At the r²SCAN+rVV10 level, the reaction AlMe3 → AlMe2* + Me* (dissociative adsorption) on unpassivated Cu(110) surface (1.08 nm² surface cell) shows a R(Al-C) in the transition-state geometry, bond broken of 2.69 Å and a lower limit of the transition-state imaginary frequency of 91 cm⁻¹. According to r²SCAN+rVV10, the reaction AlMe3 → AlMe2* + Me* (dissociative adsorption) on bare Co(0001) (0.84 nm² cell) (remark: other bonds change too) has a R(Al-C) in the transition-state geometry, bond broken of 2.15 Å and a lower limit of the transition-state imaginary frequency of 50 cm⁻¹.